Compound	Symmetry	Case	Method	Result
(1 0 0) orthorhombic ordered Hf0.5Zr0.5O2 surface	Pmmn, orthorhombic	3.5 Å film	SevenNet-l3i5 (machine-learned potential)	γ_surf 0.81 J/m²
(1 1 0) cubic PtMnSb surface	F-43m, cubic	8.8 Å film	DFT (PBE)	D(E) averaged from about 0.2 eV below to about 0.2 eV above EF 0.382 states/eV per atom; spin polarization around the Fermi energy 42.11 %; maximum spin magnetic moment on a single atom 3.969 Bohr magnetons
hexagonal ordered Sn0.5Ge0.5	P6_3mc, hexagonal	neutral antisite Sn on the Ge sublattice (Sn_{Ge}), 36-atom cell, Ge-rich	MACE-MPA-0 (machine-learned potential)	E_form 0.13 eV
tetragonal ordered Cs2.5K0.5TeH	I4/mmm, tetragonal	-	DFT (PBEsol)	incompressibility 14 GPa
(1 1 0) BC8 germanium surface	-	7.5 Å film, hydrogen-capped	PW91	CBM depth below vacuum 3.97 eV
Hf2ZrS6	C2/m	sheet, 2 layers	DFT (PBE)	CBM depth below vacuum 5.40 eV
hexagonal Zn5Cd	P-6m2, hexagonal	-	r2SCAN meta-GGA	D(E) averaged from about 0.4 eV below to about 0.4 eV above EF 0.246 states/eV per atom
hexagonal potassium phosphide (K3P)	P6_3/mmc, hexagonal	(0001) slab, 20.3 Å film	revPBE+D3(BJ)	CBM depth below vacuum 1.61 eV